Calculations on the gas-phase electron-impact dissociative ionization ZrClBr + e⁻ → Br⁺ + ZrCl + 2e⁻ with ωB97M-V//ωB97X-D3(BJ) (remark: not checked against measurements; a ground state's spin is unsure) yield a thermochemical threshold energy at 0 K of 16.33 eV.

With PBEsol + Landauer transport, we obtain for the bcc Mo(110) / fluorite PtAl2(110) junction (bottom-up sequence, lattice matching 14:4 (surface cells), largest strain 2.5%, in-plane rotation of close-packed rows 14° per successive crystal) (remark: the same calculation in r2SCAN missed its lab check on sharp joins of pure metals; an idealized interface) a specific resistance of 1.56 fΩ m², a mean electron reflection probability (incident from the lower Mo) of 67.5 %, a mean electron reflection probability (incident from the upper PtAl2) of 56.0 % and a Landauer conductance per area of 0.3953 ×10¹⁵ S/m².

Calculations on the gas-phase dissociation InEt3 → InEt2 + C2H5 with PBE0-D3(BJ)//ωB97X-D3(BJ) (remark: not checked against measurements) yield a bond dissociation energy at 0 K of 2.30 eV.

Calculations on the surface reaction Ta(NH₂)F(a) → Ta(NH)F(a) + H(a) on the N termination of ε-TaN(10-11) with rev-vdW-DF2 (remark: this method puts whole depositions too far uphill) yield a reaction energy (each species adsorbed separately) of -0.92 eV.

With ωB97M-V//ωB97X-D3(BJ), we obtain for gaseous MoBr(CO)4 (name: bromotetracarbonylmolybdenum) (remark: not checked against measurements; a ground state's spin is unsure) an adiabatic ionization energy of 7.91 eV.

Calculations on the reaction SbH3(g) → SbH2* + H* (dissociative adsorption) at the two atoms of one dimer (bare Si and bare Si) on silicon (001)-2x1 passivated with chlorine except at the sites involved (calculated in a cell of 2.36 square nanometers) with RPBE//r²SCAN+rVV10 (remark: not checked against measurements) yield an adsorption energy before reaction (negative if bound) of -0.43 eV and a reaction energy (from the separated reactants to the product) of -1.99 eV.

With B2GP-PLYP-D3(BJ)//ωB97X-D3(BJ), we obtain for the PtCl + O⁻ channel of DEA to gaseous PtOCl (remark: not checked against measurements; a ground state's spin is unsure) a thermochemical threshold energy at 0 K of 2.50 eV.

With r²SCAN+rVV10//rev-vdW-DF2, we obtain for CH₃O(a) → HCHO(a) + H(a) on the Si-terminated (111) face of TiSi₂, Strukturbericht C54 (remark: not checked against measurements) a reaction energy (each species adsorbed separately) of 0.40 eV.

Calculations on the reaction HCO* → CO* + H* on Co(0001) with harmonic transition-state theory on rev-vdW-DF2 (remark: this method missed its lab check on barriers; the saddle is mainly another motion than the bond's breaking) yield a log10 of the forward rate constant in s⁻¹ (200 °C) of 11.8, a log10 of the forward rate constant in s⁻¹ (300 °C) of 12.1, a log10 of the forward rate constant in s⁻¹ (400 °C) of 12.3 and a log10 of the backward rate constant in s⁻¹ (300 °C, per site at unit coverages) of 1.0.

With hybrid DFT (HSE06), we obtain for an O vacancy holding two H in amorphous In-Zn oxide (In:Zn = 1:5) (remark: a learned potential made the glass; not checked against measurements; a larger cell would probably lower r2SCAN's barrier at most sites) a standard deviation over sites of the lowest single-hop barrier (charge 0, from two H on metals to one H on metal and a hydroxyl) of 0.36 eV.

Calculations on an Y dopant on a Si site in hafnon (HfSiO₄) with DD-RSH-CAM (remark: this charge state isn't settled) yield a distance from the Y atom to its nearest neighbour, O (charge +3) of 1.98 Å, a displacement of the Y atom from the lattice site (charge +3) of 1.53 Å, a distance from the Y atom to its nearest neighbour, O (charge +2) of 2.01 Å, a displacement of the Y atom from the lattice site (charge +2) of 1.35 Å, a distance from the Y atom to its nearest neighbour, O (charge 0) of 2.01 Å and a displacement of the Y atom from the lattice site (charge 0) of 0.52 Å.

Calculations on a Zr atom (bonded to 4 Cl, and to 3 O of the surface) of intact adsorbed ZrCl4 on hydroxylated alpha-phase Al₂O₃ (0001) with 15.3 × 10¹⁴ bridging OH groups per cm² (adsorbed at a surface density of 0.73 × 10¹⁴ per cm²) with r²SCAN+rVV10 yield a shortest bond length Zr-Cl of 2.45 Å, a longest bond length Zr-Cl of 2.55 Å, a shortest bond length Zr-O (to the surface) of 2.23 Å, a longest bond length Zr-O (to the surface) of 2.36 Å and a height above the adsorbate-free surface's top heavy atom of 1.7 Å.